Computed values

AgBiCl2O [Cmcm], nanosheet, 2 layers by r2SCAN+rVV10 (remark: doubtful: the cells may differ in a second way, such as a distortion that only some of them made, so their differences needn't come from the stated change) -> CBM effective mass 0.54 m₀
AlAsGaSb [R3m] by DFT (LDA) (remark: doubtful) -> CBM effective mass 0.10 m₀
Al4AsP3 [P63mc] by DFT (PBEsol) -> CBM effective mass 0.31 m₀
HfSnSe4 [C2] by DFT (PBE) -> CBM effective mass 0.59 m₀
O2PtZn [P4/nmm], nanosheet, 2 layers by DFT (LDA) (remark: doubtful: the result may have an error that comes from the set-up or the analysis) -> CBM effective mass 0.15 m₀
Hf2O12Sr4TiZr [P4/m] by DFT (PBEsol) (remark: doubtful) -> CBM effective mass 0.74 m₀
Cl6GeZn [C2] by PBEsol+D3 (remark: doubtful) -> CBM effective mass 1.20 m₀
Li4Nb3O12Ta [R3] by DFT (PBEsol) (remark: doubtful) -> CBM effective mass 1.25 m₀
Ga3InN4 [Cm] by DFT (r2SCAN) -> CBM effective mass 0.14 m₀
As2Ga3In2N3 [C2] by DFT (r2SCAN) -> CBM effective mass 0.04 m₀
HfSn2GeO8 [Immm] by DFT (PBE) -> CBM effective mass 0.26 m₀
Mo2S3Se [Cm] by GLLB-SC (remark: doubtful) -> CBM effective mass 0.66 m₀
B2C14CsRb [Imm2] by DFT (PBEsol) -> CBM effective mass 0.10 m₀
Ge2S3Se [P1] by DFT (LDA) -> CBM effective mass 0.98 m₀
Al2Ga3InN6 [Cm] by PBE+D3(BJ) -> CBM effective mass 0.19 m₀
Ge3HfO16Si2Sn2 [Pmm2] by DFT (PBEsol) -> CBM effective mass 0.28 m₀
ZnGeHf2O6 [R3] by DFT (LDA) -> CBM effective mass 0.70 m₀
ScGa3O6 [R3] by WC -> CBM effective mass 0.31 m₀
In2SSe [P-3m1], nanosheet, 1 layer by PBE+D3(BJ) -> CBM effective mass 0.22 m₀
AlInO3 [C2/m] by DFT (LDA) -> CBM effective mass 0.27 m₀
NaS2Y [R-3m] by DFT (LDA) (remark: doubtful) -> CBM effective mass 0.50 m₀
Br4Zr [P2/c] by r2SCAN+D3(BJ) (remark: doubtful) -> CBM effective mass 3.14 m₀
CoMnSb2V2 [R3m] by DFT (r2SCAN) -> CBM effective mass 0.57 m₀
S3SeSn2 [C2/m], nanosheet, 2 layers by PBE+D3(BJ) (remark: doubtful) -> CBM effective mass 0.37 m₀